DFT results

r²SCAN+rVV10 run on 2-atom Mn cluster on TiN(111) capped by 1 ML F occupying the N sites of the following layer, unreacted adsorbed state (remark: this method missed its lab check; its magnetic state differs between methods; an idealized termination) finished: energy of the heaped or upright form relative to the flat-lying form = 0.40 eV
r²SCAN+rVV10 run on Zn_5/c-TaN(100) (clean surface, distorted cubic substrate), unreacted adsorbed state (remark: this method missed its lab check; a larger cell may hold a lower, longer shape; the slab's magnetism may be an artefact; a soft, vacancy-free slab, unlike the real crystal) finished: energy of the heaped or upright form relative to the flat-lying form = 0.55 eV
rev-vdW-DF2 run on a 4-atom Mg cluster on bare GaAs(110), unreacted with the surface (remark: the same calculation in r2SCAN+rVV10 missed its lab check; a larger cell may hold a lower, longer shape; the heaped form may be barely stable, or a saddle; the flat form isn't level) finished: energy of the heaped or upright form relative to the flat-lying form = 1.32 eV
PBEsol run on 5-atom Re cluster on a single sheet of h-BN, unreacted adsorbed state (remark: the same calculation in r2SCAN+rVV10 missed its lab check; the flat form may be barely stable, or a saddle) finished: energy of the heaped or upright form relative to the flat-lying form = -2.59 eV
PBEsol run on a 6-atom Zn cluster on monolayer MoS2, unreacted with the surface (remark: the same calculation in r2SCAN+rVV10 missed its lab check; a larger cell may hold a lower, longer shape) finished: energy of the heaped or upright form relative to the flat-lying form = 0.31 eV
HSE06+D3(BJ)//r²SCAN+rVV10 run on Re_4 cluster on β-Si₃N₄(101̄0) with 4.5 NH₂ and 4.5 NH groups per nm², unreacted adsorbed state (remark: the same calculation in r2SCAN+rVV10 missed its lab check; may include a change of the surface itself; rests on an intact structure that is metastable against reacting with the surface) finished: energy of the heaped or upright form relative to the flat-lying form = -0.78 eV
RPBE run on Re_5 cluster on the clean W-terminated WC(0001) surface, unreacted adsorbed state (remark: the same calculation in r2SCAN+rVV10 missed its lab check) finished: energy of the heaped or upright form relative to the flat-lying form = 0.98 eV
RPBE run on a 6-atom Sb cluster on bare TaC(100), unreacted with the surface (remark: the same calculation in r2SCAN+rVV10 missed its lab check) finished: energy of the heaped or upright form relative to the flat-lying form = 0.27 eV
r²SCAN+rVV10 run on W_5 on hydroxylated m-HfO₂(1̄11) (2.3 terminal and 2.3 bridging OH groups per nm²), unreacted adsorbed state (remark: this method missed its lab check; rests on an intact structure that is metastable against reacting with the surface; the flat form isn't level) finished: energy of the heaped or upright form relative to the flat-lying form = -2.37 eV
rev-vdW-DF2 run on a 3-atom Mn cluster on α-cristobalite SiO2(101) with 2.4 OSiMe3 and 2.4 OH per nm², unreacted with the surface (remark: the same calculation in r2SCAN+rVV10 missed its lab check; may include a change of the surface itself; an atom lies within the surface; rests on an intact structure that is metastable against reacting with the surface; its magnetic state differs between methods; the flat form isn't level) finished: energy of the heaped or upright form relative to the flat-lying form = -0.62 eV
PBEsol run on Ru4 adsorbed on the fluorinated α-Al₂O₃(0001) surface with 15.3 bridging F atoms per nm², unreacted adsorbed state (remark: the same calculation in r2SCAN+rVV10 missed its lab check; its magnetic state differs between methods) finished: energy of the heaped or upright form relative to the flat-lying form = -0.10 eV
PBEsol run on clean α-MoO₃(010) surface with an adsorbed Co_5 cluster, unreacted adsorbed state (remark: the same calculation in r2SCAN+rVV10 missed its lab check; an atom lies within the surface; may include a change of the surface itself; the flat form isn't level) finished: energy of the heaped or upright form relative to the flat-lying form = 0.39 eV